Formula & Symmetry & Functional & Optical dielectric constant (real part, 633 nm) & Imaginary permittivity ε″ at 633 nm \\
\hline
Ni$_{2}$TaAl & #225 & r2SCAN meta-GGA & 12 & 12 \\